When the etch step (*Ge)2(*GeF)GeF + MeOH(g) → (*Ge)2(*GeF)Ge(OCH3) + HF(g) (MeOH replacing F) on Ge(100)-(2×1), with one F on each dimer atom (1.28 nm² cell) is calculated with HSE06-D3(BJ)//r2SCAN+rVV10 (remark: its k-points omit Γ, so the gap may be too wide), the theoretical E_gap (thin slab, incl. surface states, before reaction) is 1.75 eV, the highest occupied orbital energy of the initial slab on the absolute vacuum scale is -7.59 eV, the E_LUMO (slab, before reaction, vs. vacuum) is -5.84 eV, the theoretical HOMO–LUMO gap of the thin slab at the transition state, including surface states is 1.73 eV, the theoretical thin-slab band gap including surface states after the reaction step and removal of any gaseous product is 1.75 eV and the highest occupied energy level of the slab relative to vacuum after the reaction step and removal of any gaseous product is -7.07 eV.
We ran r2SCAN+rVV10 on the reaction Br(g) → Br(surface) on Br-covered Ir(100) at a coverage of 3.4 Br atoms/nm², starting from the clean surface (1.18 nm² cell) (remark: this method missed its lab check) and found that its mean differential reaction energy over the range from zero to this coverage is -3.47 eV.
When α-In₂Se₃-prototype monolayer GaInSe₂Te (top to bottom Se-In-Te-Ga-Se) (the polar form is the one with its fourfold metal below, in the reversed form with its fourfold metal above, on the polar form's lattice) is calculated with r2SCAN (remark: not checked against measurements), the electrostatic potential step ΔV (upper minus lower vacuum) is 1.023 V.
We ran DD-PBE0 on HSE06 geometries on a Te–vacancy defect pair (TeSi–VSi) in Si-I (charge 0, spin 1, about C3v symmetry, nucleus: Te with 3 Si at 2.60 Å, part of the defect, 3.53 Å from the atom with the most spin) (remark: the ground state is unsure; the isotropic part lacks core polarization) and found that its Fermi contact hyperfine coupling of ¹²⁵Te is 95.1 MHz and its anisotropic ¹²⁵Te hyperfine constant b (A∥ = a + 2b) is -3.59 MHz.
We ran r2SCAN-D4//ωB97X-D3(BJ) on ion-pair production in the gas phase (e + Cr(CO)₄(PH₃) → PH₃⁺ + Cr(CO)₄⁻ + e) (remark: not checked against measurements) and found that its thermochemical threshold E_th(0 K) is 9.10 eV.
When Ca-Nb co-doped wurtzite GaN with 8.33% Ca and 4.17% Nb on the cation sites (stress-free, one quasi-random Ga42Ca4Nb2N48 cell, lowest unconstrained path found for polarization reversal in 48 formula units) is calculated with LDA (remark: not checked against measurements), the ferroelectric switching barrier is 97.4 meV per formula unit.
We ran RPBE on the Al interstitial migrating along the Σ3 (112)[11̄0] symmetric tilt boundary of a bicrystal of CsCl-type IrAl (remark: not checked against measurements) and found that its defect formation energy at the boundary minus that of the same defect in bulk IrAl is -2.58 eV.
When the reaction Ga(CH3)3(g) → Ga(CH3)2* + CH3* (dissociative adsorption; Ga(CH3)2 goes to the In adatom and CH3 to the In rest atom) at an adatom and the nearest rest atom (bare In and bare In) on InN(0001)-(2×2)-In_ad, clean surface (1.30 nm² cell) is calculated with HSE06-D3(BJ)//r2SCAN+rVV10 (remark: not checked against measurements), the E_rxn (product vs. separated reactants) is -1.44 eV.
We ran HSE06 on the Pt interstitial (Ptᵢ) in cubic BAs [F4̄3m, No. 216] (in the lowest form on its migration path) (remark: not checked against measurements) and found that its lowest principal value of the force dipole tensor at defect charge q = 0 (positive when it dilates the crystal) is 15.1 eV, its second-largest principal component of the elastic dipole tensor for charge state 0 (positive if the defect expands the lattice) is 21.0 eV and its highest principal component of the elastic dipole tensor, P_max (charge state 0, positive for expansion of the host) is 28.9 eV.
When a Pt-for-Zr substitution (PtZr) in monoclinic ZrO₂ (charge +1, spin 1/2, about C1 symmetry, nucleus: O with 1 Pt at 1.93 Å and 2 Zr at 2.34 to 2.38 Å, with the most spin) is calculated with r2SCAN on HSE06 geometries (remark: in a test radical the isotropic part was over 25% off the all-electron value), the a_iso(¹⁷O) is -63.3 MHz and the electron–nuclear dipolar coupling constant T for ¹⁷O (A∥ = A_iso + 2T) is -75.3 MHz.
When the etch reaction LaF3(s) + 3 CF3COOH(g) → La(CF3COO)3(g) + 3 HF(g) of crystalline LaF₃ [P-3c1] is calculated with HSE06-D3(BJ)//r2SCAN+rVV10 (remark: only r2SCAN+rVV10 has a lab check's verdict), the ΔE_rxn per atom removed (overall reaction) is 3.97 eV.
When oxygen vacancy with incorporated nitrogen near the interface between amorphous Al₂O₃ and the amorphous InGaZnO₄ beneath it (1.6 Å into the amorphous InGaZnO4 from interface 2) is calculated with HISS (remark: one site in one model; includes a wider rearrangement of the stack; a lower structure may be missing; an unsure charge correction; not checked against measurements), the E_b(N) at E_F = E_V of a-InGaZnO₄ (vs. free N atom, E_b > 0 means bound) is 10.34 eV and the binding energy of N relative to a free N atom (positive if bound), Fermi level at midgap of amorphous InGaZnO₄ is 5.01 eV.